Compound	Case	Method	Remark	Result
amorphous phase of Al3O3N	reaction Al-N + H2O → Al-OH + H-N of one molecule with one Al-N bond, at one 1.82 Å bond picked as typical, with the attacked Al bonded to 2 O and 2 N, and the leaving N to 4 Al at angles of 106°, 115° and 127° to the bond, in the product	r2SCAN+rVV10	a learned potential made the glass; other bonds change too; the attacked bond doesn't fully break	distance from the attacked Al to the leaving N 1.83 Å; distance from the attacked Al to the molecule's O 1.90 Å; distance from the molecule's O to the transferred H 3.26 Å; distance from the leaving N to the transferred H 1.02 Å
amorphous phase of AlN	reaction Al-N + NH3 → Al-NH2 + H-N of one molecule with one Al-N bond, at one 1.84 Å bond picked as typical, with the attacked Al bonded to 4 N, and the leaving N to 4 Al at angles of 85°, 126° and 129° to the bond, with the molecule beside it, before it reacts	r2SCAN+rVV10	a learned potential made the glass; other bonds change too	distance from the attacked Al to the leaving N 1.88 Å; distance from the attacked Al to the molecule's N 2.01 Å; distance from the molecule's N to the transferred H 1.02 Å; distance from the leaving N to the transferred H 3.64 Å